First-principles data

| Compound | Symmetry | Case | Functional | Remark | Result |
|---|---|---|---|---|---|
| MgTiCu₄In₂ | #123 | v_Cu⁰ defect, 32 atoms per supercell | r²SCAN | - | density of states within about 0.4 eV of the Fermi level 0.360 states/eV per atom |
| Ca6Zn5Sn | Immm | - | r²SCAN | - | density of states within about 0.4 eV of the Fermi level 0.526 states/eV per atom |
| Ti2TaCo3 | Imma | - | HSE | - | density of states within about 0.4 eV of the Fermi level 0.372 states/eV per atom |
| SrHfP₂ | #160 | Liᵢ⁰ defect, 28 atoms per supercell | LDA | - | density of states within about 0.4 eV of the Fermi level 0.225 states/eV per atom |
| PtGaSi | F-43m | - | r²SCAN | - | density of states within about 0.4 eV of the Fermi level 0.314 states/eV per atom |
| fluorite-type PtSn₂ | - | Nb_Pt defect, substituted fraction x = 1/8 | r²SCAN | - | density of states within about 0.4 eV of the Fermi level 0.413 states/eV per atom |
| Zr₂NiSi₂ | #12 | - | r2SCAN+rVV10 | - | density of states within about 0.4 eV of the Fermi level 0.509 states/eV per atom |
| Pd2NiTe6 | P-31m | - | HSE | - | density of states within about 0.4 eV of the Fermi level 0.379 states/eV per atom |
| La₂IrSn₈ | #65 | Ga_Sn defect (site 2 of 3), substituted fraction x = 1/24 | BEEF-vdW | - | density of states within about 0.4 eV of the Fermi level 0.434 states/eV per atom |
| RuPdSi₄ | #166 | - | r²SCAN | - | density of states within about 0.4 eV of the Fermi level 0.354 states/eV per atom |
| Ta₂CrB₂ | #127 | C_B defect, substituted fraction x = 1/12 | GGA-PBEsol | - | density of states within about 0.4 eV of the Fermi level 0.311 states/eV per atom |
| YPo | Fm-3m | Bi substituting for Po, 6.25% Bi | GGA-PBEsol | - | density of states within about 0.4 eV of the Fermi level 0.654 states/eV per atom |
| AuAg₂ | #139 | Cu_Ag defect, substituted fraction x = 1/18 | HSE | - | density of states within about 0.4 eV of the Fermi level 0.247 states/eV per atom |
| Ag₄Cu | #123 | Mg_Ag defect (site 5 of 5), Mg doping level: 12.5% | WC | - | density of states within about 0.4 eV of the Fermi level 0.279 states/eV per atom |
| LaRhGa₆ | #123 | Arᵢ⁰ defect, 32 atoms per supercell | r²SCAN | - | density of states within about 0.4 eV of the Fermi level 0.298 states/eV per atom |
| LuCuIn | P31m | Ca substituting for Lu, 1 in 9 | optB88-vdW | - | density of states within about 0.4 eV of the Fermi level 0.444 states/eV per atom |
| IrCoCuSi | #216 | Pd_Cu defect, substituted fraction x = 1/8 | optB88-vdW | - | density of states within about 0.4 eV of the Fermi level 0.755 states/eV per atom |
| V₃Cr₄ | #160 | Ti_V defect (site 1 of 3), substituted fraction x = 1/12 | r2SCAN+rVV10 | - | density of states within about 0.4 eV of the Fermi level 0.880 states/eV per atom |
| Ca₂MgRuO₆ | #12 | Sr_Mg defect, substituted fraction x = 1/4 | r2SCAN+rVV10 | - | density of states within about 0.4 eV of the Fermi level 0.295 states/eV per atom; spin polarisation near the Fermi level 98.36 %; net spin moment of the cell 8 μB; largest spin moment on one atom 1.214 μB |
| Mo2Ir3Co3 | Amm2 | - | GGA-PBEsol | - | density of states within about 0.4 eV of the Fermi level 0.807 states/eV per atom; spin polarisation near the Fermi level 3.29 %; largest spin moment on one atom 0.596 μB |
| La₂Ni₂O₅ | #15 | S_O defect (4-fold site), substituted fraction x = 1/20 | GGA-PBEsol | doubtful: the moment doesn't fit the electron count, so bands are partly filled on this k-mesh | density of states within about 0.4 eV of the Fermi level 0.300 states/eV per atom; spin polarisation near the Fermi level -31.77 %; net spin moment of the cell 4.66 μB; largest spin moment on one atom 0.929 μB |
| Sc₈PdCu₂ | #12 | v_Cu⁰ defect, 33 atoms per supercell | vdW-DF3-opt2 | - | density of states within about 0.4 eV of the Fermi level 1.115 states/eV per atom |
| PdAu₅In₂ | #55 | Sn_In defect, substituted fraction x = 1/8 | GGA-PBEsol | - | density of states within about 0.4 eV of the Fermi level 0.369 states/eV per atom |
| ZrTi₅C₆ | #164 | - | LDA | - | density of states within about 0.4 eV of the Fermi level 0.170 states/eV per atom |
| PtAu | #194 | (101̄0) surface plane, 12.1 Å thick film | HISS | - | density of states within about 0.4 eV of the Fermi level 0.448 states/eV per atom |
| Ta₂PdS₆ | #12 | Fe_Pd defect, substituted fraction x = 1/5 | r2SCAN+rVV10 | - | density of states within about 0.4 eV of the Fermi level 0.127 states/eV per atom; spin polarisation near the Fermi level -17.92 %; net spin moment of the cell 2.083 μB; largest spin moment on one atom 2.276 μB |
| CaTa2Ru3 | P4/mmm | - | r²SCAN | - | density of states within about 0.4 eV of the Fermi level 0.496 states/eV per atom; shear modulus (Hill average) 84.26 GPa; Young's modulus (Hill average) 212.4 GPa; elastic constant C11 329.6 GPa; elastic constant C12 92.56 GPa; elastic constant C13 75.31 GPa |
| Ti3CoS6 | R-3 | neutral Ti vacancy (site 1 of 2), 30-atom cell | r²SCAN | doubtful: the cells may be in different spin or electronic states, so their differences needn't come from the stated change | density of states within about 0.4 eV of the Fermi level 0.393 states/eV per atom |
| Mg6RhIn2 | P31m | Al substituting for In, 1 in 12 | HSE12 | doubtful | density of states within about 0.4 eV of the Fermi level 0.301 states/eV per atom |
| Ni3Ge2 | P2/c | As substituting for Ge (6-fold site), 1 in 12 | LDA | - | density of states within about 0.4 eV of the Fermi level 0.518 states/eV per atom |
| Y₃Zn₉Al₂ | #12 | Pb_Al defect, substituted fraction x = 1/4 | HSE | - | density of states within about 0.4 eV of the Fermi level 0.357 states/eV per atom |
| LaSc₅Al₄ | #123 | Y_La defect, substituted fraction x = 1/4 | optB88-vdW | - | density of states within about 0.4 eV of the Fermi level 0.708 states/eV per atom |